Calculations on SrRuP (P4/nmm) (-2.4% biaxial strain in the (001) plane, other dimensions held) with SevenNet-0 (machine-learned potential) yield an E$_{strained}$ − E$_{unstrained}$ of 18.04 meV/atom and a direction-averaged in-plane stress σ$_{ip}$ (positive for tension) of -5.137 GPa.
Calculations on GaAl$_2$NP$_2$ (P3m1, no. 156) (+0.5% (0001) biaxial strain) with HSE06 yield an E$_{strained}$ − E$_{unstrained}$ of 0.267 meV/atom and a direction-averaged in-plane stress σ$_{ip}$ (positive for tension) of 0.785 GPa.
Calculations on MgCd2S3 (P-3m1) (+4.5% biaxial strain in the (0001) plane, other dimensions held) with LDA yield an E$_{strained}$ − E$_{unstrained}$ of 43.47 meV/atom and a direction-averaged in-plane stress σ$_{ip}$ (positive for tension) of 7.649 GPa.
Calculations on Hg$_3$ZnSeTe$_3$ (Pmm2, no. 25) (+1.6% (001) biaxial strain) with PET-OMAD-S (machine-learned potential) yield an E$_{strained}$ − E$_{unstrained}$ of 1.874 meV/atom and a direction-averaged in-plane stress σ$_{ip}$ (positive for tension) of 0.592 GPa.
With PET-OMat-S (machine-learned potential), we obtain for HgZnTe$_2$ (P-4m2, no. 115) (under biaxial strain of +3% in the (001) plane, other dimensions fixed) an E$_{strained}$ − E$_{unstrained}$ of 13.75 meV/atom and a direction-averaged in-plane stress σ$_{ip}$ (positive for tension) of 2.080 GPa.
Calculations on Sn$_2$Si$_3$Ge$_5$ (R3m, no. 160) (+2.25% shear, axes [0001] and [1-100]) with rev-vdW-DF2 yield an E$_{strained}$ − E$_{unstrained}$ of 1.381 meV/atom and a shearing stress (τ) of 0.783 GPa.
Calculations on Au3Cu (Pm-3m) (+2% biaxial strain in the (110) plane, other dimensions held) with EAM (force field) yield an E$_{strained}$ − E$_{unstrained}$ of 14.71 meV/atom and a direction-averaged in-plane stress σ$_{ip}$ (positive for tension) of 6.942 GPa.
With r2SCAN+D3(BJ)-ATM, we obtain for CsNaPdH$_2$ (I4mm, no. 107) (under biaxial strain of +1.5% in the (001) plane, other dimensions fixed) an E$_{strained}$ − E$_{unstrained}$ of 1.282 meV/atom and a direction-averaged in-plane stress σ$_{ip}$ (positive for tension) of 0.608 GPa.
With PBEsol, we obtain for MgAg$_2$SnS$_4$ (P-42m, no. 111) (under biaxial strain of -3% in the (001) plane, other dimensions fixed) an E$_{strained}$ − E$_{unstrained}$ of 18.26 meV/atom and a direction-averaged in-plane stress σ$_{ip}$ (positive for tension) of -4.413 GPa.
Calculations on SrCa3S4 (P4/mmm) (-0.75% uniaxial strain along [110]) with PET-OMat-S (machine-learned potential) yield an E$_{strained}$ − E$_{unstrained}$ of 0.485 meV/atom and an axial stress under uniaxial loading (tensile positive) of -0.861 GPa.
With PET-MAD-S 1.6 (machine-learned potential), we obtain for orthorhombic LaGaO$_3$ (Pnma, no. 62) (+3.6% shear, axes [100] and [010]) (remark: doubtful) an E$_{strained}$ − E$_{unstrained}$ of 3.721 meV/atom and a shearing stress (τ) of 2.512 GPa.
With PET-OMat-S (machine-learned potential), we obtain for Al$_3$BP$_3$As (Pmm2, no. 25) (+1% (001) biaxial strain) an E$_{strained}$ − E$_{unstrained}$ of 1.738 meV/atom and a direction-averaged in-plane stress σ$_{ip}$ (positive for tension) of 1.455 GPa.
With PBEsol, we obtain for Al$_7$As$_2$Sb$_5$ (R3m, no. 160) (uniaxially strained by -2% along [11-20]) an E$_{strained}$ − E$_{unstrained}$ of 2.911 meV/atom and an axial stress under uniaxial loading (tensile positive) of -1.722 GPa.
With PET-OMat-S (machine-learned potential), we obtain for 4H-SiC (-3.6% (0001) biaxial strain) an E$_{strained}$ − E$_{unstrained}$ of 53.21 meV/atom and a direction-averaged in-plane stress σ$_{ip}$ (positive for tension) of -24.05 GPa.
Calculations on GeSi$_3$ (Pmmn, no. 59) (under biaxial strain of +3% in the (001) plane, other dimensions fixed) with LDA yield an E$_{strained}$ − E$_{unstrained}$ of 22.41 meV/atom and a direction-averaged in-plane stress σ$_{ip}$ (positive for tension) of 5.565 GPa.
Calculations on Al$_3$PAs$_2$ (P3m1, no. 156) (+2.4% (0001) biaxial strain) with PBEsol yield an E$_{strained}$ − E$_{unstrained}$ of 12.65 meV/atom and a direction-averaged in-plane stress σ$_{ip}$ (positive for tension) of 3.728 GPa.
With r²SCAN, we obtain for MgCO$_3$ (P321, no. 150) (uniaxially strained by +2% along [0001]) an E$_{strained}$ − E$_{unstrained}$ of 1.567 meV/atom and an axial stress under uniaxial loading (tensile positive) of 3.034 GPa.
Calculations on α-AgGaO2 (R-3m) (+1% uniaxial strain along [11-20]) with PBEsol yield an E$_{strained}$ − E$_{unstrained}$ of 0.736 meV/atom and an axial stress under uniaxial loading (tensile positive) of 1.962 GPa.
Calculations on CdSnAs$_2$ (P-4m2, no. 115) (+2.4% (001) biaxial strain) with mBEEF yield an E$_{strained}$ − E$_{unstrained}$ of 6.230 meV/atom and a direction-averaged in-plane stress σ$_{ip}$ (positive for tension) of 1.618 GPa.
Calculations on hexagonal delafossite ScCuO$_2$ (uniaxial ε_[1-100] = -3%, ε$_⊥$ = 0) with r²SCAN yield an E$_{strained}$ − E$_{unstrained}$ of 8.324 meV/atom and an axial stress under uniaxial loading (tensile positive) of -7.128 GPa.
Calculations on MgCd$_3$Hg$_2$Te$_6$ (P3m1, no. 156) (uniaxially strained by +2.4% along [1-100]) with r²SCAN yield an E$_{strained}$ − E$_{unstrained}$ of 2.406 meV/atom and an axial stress under uniaxial loading (tensile positive) of 0.930 GPa.
Calculations on WZ InP (uniaxial ε_[11-20] = -2.4%, ε$_⊥$ = 0) with PBEsol yield an E$_{strained}$ − E$_{unstrained}$ of 5.301 meV/atom and an axial stress under uniaxial loading (tensile positive) of -2.834 GPa.
With PET-OMAD-S (machine-learned potential), we obtain for In$_2$TaNbO$_8$ (P2, no. 3) (+1.5% (010) biaxial strain) an E$_{strained}$ − E$_{unstrained}$ of 4.512 meV/atom and a direction-averaged in-plane stress σ$_{ip}$ (positive for tension) of 3.985 GPa.
With SCAN+rVV10, we obtain for ScSnSbTe$_4$ (R3m, no. 160) (uniaxially strained by -1% along [0001]) an E$_{strained}$ − E$_{unstrained}$ of 0.570 meV/atom and an axial stress under uniaxial loading (tensile positive) of -0.381 GPa.